Simulation summary

When an arsenic atom occupying a tellurium lattice site in tetragonal AgCd$_2$AlTe$_4$ [I$\bar{4}$2m, No. 121] is calculated with the study of a defect (r2SCAN+rVV10, against HSE06's band edges, with one trapped carrier's self-interaction removed), the defect formation energy for a midgap Fermi level, minimized over the allowed atomic chemical potentials is 0.72 eV.